Computed values

ordered Zr₀.₅Ti₀.₅Te₂ (P2/m) by r2SCAN+D3(BJ) -> lowest optical phonon at the zone centre (negative if imaginary) 75.21 cm⁻¹
RbBiSTe (R3m) by LDA -> energy of formation -0.7 eV per atom
CdGaAlSeS₂Te (P1), on the lattice of MgGaAlSeS2Te by HSE -> theoretical band gap 2.6 eV
CsF₃ (cesium fluoride) (R3̄m) by WC -> energy of formation -1.5 eV per atom